## monoclinic arsenic triselenide in C2/m, C at the As position, Wyckoff position 4i, 3-fold coordinated by Se, average bond length 2.47 Å
HSE06 results
remark: this method missed its lab check
maximum stable charge state: 1 e
lowest stable charge state q: -1 e

## amorphous In-Ga-Zn oxide (In:Ga:Zn = 1:1:4), O atom (bonded to 2 Ga and 2 Zn; 2.72 Å from the defect) at an O vacancy holding one H (charge +1; as H on metal; the missing O was bonded to 2 Ga and 1 Zn; nearest metals Zn at 1.9 Å, Ga at 1.9 Å, Ga at 1.9 Å, Ga at 3.2 Å and Ga at 3.4 Å)
LAK on r2SCAN geometries results
remark: such values missed their lab check; a learned potential made the glass
C_Q(¹⁷O): 3.77 MHz

## tetragonal zirconium silicate in I41/amd, Cl at the O position, best-case growth conditions for incorporation, μ_Cl = -2.02 eV and μ_O = -4.53 eV with the elemental standard states as zero
r2SCAN with HSE06 band edges results
remark: not converged with the cell's size; not checked against measurements
defect formation energy of the +1 charge state for E_F at the valence band edge: -1.17 eV
defect formation energy of the 0 charge state for E_F at the valence band edge: 4.13 eV
defect formation energy of the -1 charge state for E_F at the valence band edge: 8.84 eV
E_form (E_F at midgap): 2.06 eV

## gaseous SbH2(NMe2)
PBE0-D3(BJ) results
molecular dipole: 0.46 D
HOMO energy level: -6.32 eV
calculated H-L gap: 5.61 eV
ZPE: 250.1 kJ/mol
standard molar entropy at 298 K: 345 J/(mol K)
harmonic frequency of the mode with the highest IR intensity: 1869 cm⁻¹

## IrF6 adsorbed on Ir(111) with an F precoverage of 9.7 nm⁻², in-plane cell area 1.03 nm²
optB88-vdW//rev-vdW-DF2 results
remark: the same calculation in rev-vdW-DF2 missed its lab check on clean surfaces
chemisorption or physisorption energy (negative if bound): -2.42 eV
weakening of adsorption relative to the clean surface (positive if weaker): 0.11 eV

## gaseous Hf(NMe2)3(OiPr)
PBE0-D3(BJ) results
Hf-N bond length (central atom to ligand): 2.034 Å
Hf-O bond length (central atom to ligand): 1.930 Å
intrinsic atomic orbital charge on the central Hf: 1.41 e
QTAIM charge on the central Hf: 2.50 e

## a-SiO2 slab with 4.1 surface OH per nm², reaction O-H* + HfCp2Cl2 → O-Hf(C5H5)Cl2* + CpH (HfCp2Cl2 = dichlorobis(cyclopentadienyl)hafnium) at a full inhibitor layer of bis(dimethylamino)dimethylsilane (bound by SiMe2(NMe2)2 + H* → SiC4H12N* + C2H7N; 2.1 per nm²), A = 1.45 nm² per cell
HSE06-D3(BJ)//r2SCAN+rVV10 results
remark: not checked against measurements; one patch of a glass that a learned potential made; the slab has a lower form
TS energy relative to separated reactants: 1.70 eV
surface reaction barrier starting from the adsorbed state: 2.66 eV
transition-state energy difference between the inhibited and uninhibited surfaces (inhibited − uninhibited, each at its best site): 1.59 eV
reaction energy with the products still adsorbed, referenced to the separated reactants: 1.11 eV
reaction energy from the separated reactants to the separated products: 0.46 eV

## amorphous Al2O3 with a surface fluorine density of 7.2 nm⁻², Cl atom (in BCl2; bonded to B; Cl-B 1.84 Å) of reacted BCl3 (split into BCl2 (on O) and Cl (on Al)), surface concentration Γ = 0.90 nm⁻²
PBEsol ΔSCF on r2SCAN+rVV10 geometries results
remark: not checked against measurements; one small patch, and a learned potential made the glass; the surface is metastable, as it has a lower form; other products may be lower
ΔE_B(Cl 2p3/2) relative to B-bonded Cl in BCl3 gas: -0.91 eV

## gaseous AlH2(PH3)⁺, singlet, cation of: dihydrido(phosphine)aluminium
ωB97X-D3(BJ) results
ZPE correction: 1.109 eV
harmonic wavenumber of the lowest-frequency vibration: 18 cm⁻¹
maximum harmonic wavenumber ν̃_max: 2558 cm⁻¹

## MoF6 + HCOOH → Mo(HCOO)F5 + HF (gas-phase protonolysis)
ωB97X-D3(BJ) results
r(Mo–O) for the bond formed in the first product: 1.84 Å
MBO(Mo–O) for the new bond in the first product: 1.06
charge on Mo in the first product from Hirshfeld population analysis: 1.12 e
length of the newly formed H–F bond in the second product: 0.93 Å
Mayer bond order of the second product's new hydrogen–fluorine bond: 0.97

## polar orthorhombic Hf0.5Zr0.5O2 (space group 29) with cation-site Ga at 6.25% and compensating O vacancies on 1.56% of the O sublattice, coherent with the (001) plane of the polar phase at 0% biaxial strain, in its own most stable orientation, one SQS supercell (Hf15Zr15Ga2O63)
LDA results
remark: not checked against measurements
ΔE vs. polar Pca21 film: 0.0 meV per formula unit

## N on O's site in amorphous In-Ga-Zn oxide (In:Ga:Zn = 2:2:1), at an O site originally bonded to In at 2.10 Å, In at 2.11 Å, In at 2.16 Å, In at 2.65 Å
HSE06 results
remark: a learned potential made the glass; not checked against measurements, and a related check on crystals missed; the RPA puts such levels lower in energy; one site in one model
(-/+) level's depth below the conduction band minimum: 1.10 eV

## thermal ALD of Mo on Mo(110) from MoCl5, then O2, then CH3OH, doses: 10 Pa for 2 s then 100 Pa for 10 s then 100 Pa for 10 s, with 5 s purges
a mean-field microkinetic model on r2SCAN+rVV10//rev-vdW-DF2 (worse than guessing on published processes) results
remark: this model missed its lab check; saturation is unsure, as dense layers rebuild the surface; no growth of Mo, with solid MoO2 favoured; that may be false, as this functional puts deposition too far uphill
net Mo growth per cycle at 100 °C: 0.00 atoms/nm²
net Mo growth per cycle at 200 °C: 0.00 atoms/nm²
net Mo growth per cycle at 300 °C: 0.00 atoms/nm²
net Mo growth per cycle at 400 °C: 0.00 atoms/nm²

## amorphous Ta2O5 with 4.7 OH per nm², reaction O-H* + Mo(C6H6)2 → O-Mo(C6H6)(C6H6·H)*, 1.27 nm² cell
HSE06-D3(BJ)//r2SCAN+rVV10 results
remark: r2SCAN+rVV10 missed its lab check on barriers; a lower path may exist; a structure isn't fully relaxed; one patch of a glass that a learned potential made; the slab has a lower form
TS energy relative to separated reactants: -0.13 eV

## c-silicon, Y at an interstitial site, charge 0, spin 3/2, about Td symmetry, nucleus: Si with 4 Si at 2.33 to 2.50 Å and 1 Y at 2.84 Å, 2.84 Å from the atom with the most spin, mean of 6 alike
HSE06 results
remark: the ground state is unsure; probably depends on the cell's size
local spin population from Voronoi analysis: 0.134 electrons
integrated s spin density inside the atomic PAW sphere: 0.001 electrons
N_p↑ − N_p↓ in the atom's PAW sphere: 0.029 electrons
d-projected spin magnetization within the atom's PAW sphere: 0.004 electrons

## beta-Ga2O3 in C2/m, vacancy of O, charge +1, spin 1/2, on the O site with 3 Ga at a mean 1.91 Å, about Cs symmetry, nucleus: O with 4 Ga at 1.87 to 2.07 Å, 1.87 Å from the atom with the most spin
HSE06 results
remark: this charge is never the stable one
a_iso(¹⁷O): -31.2 MHz
¹⁷O dipolar hyperfine coupling T (A∥ = a_iso + 2T): -6.05 MHz
¹⁷O quadrupolar coupling constant C_Q: -2.63 MHz
EFG asymmetry parameter η: 0.05
local spin population from Voronoi analysis: 0.036 electrons
integrated s spin density inside the atomic PAW sphere: 0.004 electrons

## MnP-type IrSi in Pnma
LAK results
remark: not checked against measurements; the lattice has imaginary phonons at 295 K in one or more functionals
specific Sharvin conductance, (001) plane: 0.308 ×10¹⁵ S/m²
specific Sharvin conductance, (100) plane: 0.183 ×10¹⁵ S/m²
specific Sharvin conductance, (010) plane: 0.685 ×10¹⁵ S/m²
specific Sharvin conductance, (110) plane: 0.596 ×10¹⁵ S/m²
specific Sharvin conductance, (101) plane: 0.236 ×10¹⁵ S/m²
specific Sharvin conductance, (011) plane: 0.633 ×10¹⁵ S/m²

## W/Ru(0001) (single W adatom, 0.25 ML C)
RPBE results
remark: the same calculation in r2SCAN+rVV10 missed its lab check on metal adatoms; the adatom is metastable, as it's lower once it enters or rearranges the surface; the added element's arrangement is assumed
adatom adsorption energy, E_ads = E(slab+atom) − E(slab) − E(atom): -6.366 eV

## orthorhombic titanium monosilicide in Pnma, vacancy-mediated Ti self-diffusion jump, hop length 3.19 Å, hop vector (-0.35, 0.5, 0.26) in units of the lattice vectors a, b, c
r2SCAN + a wind-force scattering model results
remark: this method missed its lab check; may be far off, as the crystal has few carriers; its sign is often wrong in transition metals
wind effective charge–resistivity product K for current along the hop direction (negative if the atom is pushed with the electrons): -119 μΩ cm
electron-wind coefficient K = Z*_wind ρ for current along a (negative for a push along the electron flow): -58 μΩ cm
effective wind charge number times resistivity, K, current along the b axis (negative if the atom is pushed with the electrons): -189 μΩ cm
wind-force parameter K = Z*_w ρ for c-axis current (negative when the electron wind pushes the atom along the electron flow): -177 μΩ cm

## a free-standing (101) film of 12 cation layers cut from polar orthorhombic (Pca21) Hf0.5Zr0.5O2, polar axis c, Hf and Zr in alternate planes, bare
r2SCAN+rVV10 results
remark: not checked against measurements; it may have no barrier to the lower form; only metastable
⟨d_bond⟩ in cation layer 1 from the P+ face: 2.064 Å
⟨d_bond⟩ in cation layer 2 from the P+ face: 2.128 Å
⟨d_bond⟩ in cation layer 3 from the P+ face: 2.136 Å
⟨d_bond⟩ in cation layer 4 from the P+ face: 2.126 Å
⟨d_bond⟩ in cation layer 5 from the P+ face: 2.130 Å
⟨d_bond⟩ in cation layer 6 from the P+ face: 2.127 Å

## Si3Ge (P-4m2) doped with boron to 3.8×10²⁰ cm⁻³ (3.12% of the germanium sites), periodically doped ordered alloy, neutral impurities, r2SCAN cell parameters from before doping, excluding SOC
TASK on r2SCAN geometries results
remark: not checked against measurements
VBM shift upon doping, with host-core alignment: 0.039 eV
valence-band-edge spectral weight after doping: 99 %
B character at the top of the valence band: 1.0 %
change in CBM energy due to doping, with the host atom cores as reference: 0.042 eV
conduction-band-edge spectral weight after doping: 99 %
percentage contribution of boron to the conduction band minimum (CBM): 0.3 %

## Al bearing 3 N(CH3)2 ligands, adsorbed on the mixed Al–Rh-terminated (110) facet of RhAl
rev-vdW-DF2 results
remark: this method missed its lab check on binding energies
harmonic ΔG_ads at 200 °C, 10 Pa: -1.21 eV
harmonic ΔG_ads at 300 °C, 10 Pa: -0.90 eV
harmonic ΔG_ads at 400 °C, 10 Pa: -0.60 eV

## the gas-phase dissociative electron attachment e⁻ + SiF3(SMe) → SiF2(SMe) + F⁻
ωB97M-V//ωB97X-D3(BJ) results
remark: not checked against measurements
thermochemical threshold at 0 K: 3.54 eV

## amorphous oxide of In and Ga in the atomic ratio 1:5, In atom (bonded to 5 O; 3.53 Å from the defect) at an O vacancy (charge +2; the missing O was bonded to 4 Ga; nearest metals Ga at 2.2 Å, Ga at 2.2 Å, Ga at 2.5 Å, Ga at 2.7 Å and Ga at 3.5 Å)
LAK on r2SCAN geometries results
remark: such values missed their lab check, which had only other elements; a learned potential made the glass
quadrupole coupling constant C_Q of ¹¹⁵In: 279 MHz

## W(110) (clean surface), O atom (in C6H5CoO; bonded to C, and to 2 W of the surface) of reacted CoCp(CO)2 (split into C6H5CoO (on W) and CO (on W)), surface concentration Γ = 0.88 nm⁻²
PBEsol ΔSCF on r2SCAN+rVV10 geometries results
remark: not checked against measurements; other products may be lower
core-level O 1s binding-energy shift (relative to O bonded to C in gaseous CoCp(CO)2, after adding the adsorbate-free surface's work function): -2.72 eV

## zinc-blende indium phosphide in F-43m, Nb at the In position, 1×10^20 uncharged defects per cm³, each with 2 unpaired electrons
r2SCAN + T-matrix and Boltzmann transport results
remark: this method missed its lab check; leaves out scattering by the defect's spin or reorientation
drop in κ_lat at room temperature: 38 %
additional thermal resistivity at room temperature: 9.5 m K/kW

## HfO2 in the polar orthorhombic Pca2_1 phase, lattice-matched to the polar phase's (111) plane under +2% biaxial strain, in its own preferred orientation by energy
r²SCAN results
remark: not checked against measurements
smallest of the three pseudocubic lattice parameters: 5.071 Å
second-longest pseudocubic lattice parameter: 5.091 Å
maximum pseudocubic lattice parameter: 5.299 Å

## body-centered cubic barium, r²SCAN geometry
HSE06 results
remark: the structure isn't fully relaxed
average Fermi velocity: 4.77 ×10⁵ m/s

## β-Si3N4(0001) with 6.0 NH2 and 6.0 NH per nm², band of the rock of NH2 bonded to Si (3 modes per cell) at the reacting site before the step N-H* + Hf(OMe)4 → N-Hf(OMe)3* + MeOH, 1.5 nm² cell
rev-vdW-DF2 results
remark: such values missed their lab check in r2SCAN+rVV10; less sure, as it couples to atoms that were held
intensity-weighted band center in the harmonic approximation: 876 cm⁻¹

## gas-phase ion-pair formation e⁻ + MoCpCl(CO) → MoCpCl⁻ + CO⁺ + e⁻
B2GP-PLYP-D3(BJ)//ωB97X-D3(BJ) results
remark: not checked against measurements
thermochemical threshold at 0 K: 14.49 eV

## OH⁻ attack on a Si(GeH3)F2-GeH3 cluster representing SiGe with Si–Ge bond rupture in aqueous medium, plus 3 explicit H2O, etchant conc. 1 M, proceeding associatively
ωB97M-V/C-PCM//B3LYP-D4 results
remark: this method missed its lab check; in ωB97M-V/SMD it lies below a neighboring minimum, so is no barrier from that side
G_rel of the 1st TS (Si–O formation with 2-fold H transfer, 25 °C, separated reactants as reference): 33.2 kJ/mol

## rhombohedral calcium disilicide in R-3m, random vacancies on the Si sublattice, defect-to-lattice-site ratio 6.1:100, corresponding to 9% of the silicon positions
r2SCAN on PBEsol geometries results
Fermi-level DOS per atom: 0.27 states/(eV atom)